When Mg at the Σ11 (113)[1-10] symmetric tilt grain boundary in bcc Mo (substituting for Mo 1.5 Å from the boundary plane, one solute atom per 0.99 nm²) is calculated with r²SCAN (remark: this method missed its lab check), the energy change on moving the solute from a substitutional site in bulk Mo to the segregation site is 0.02 eV.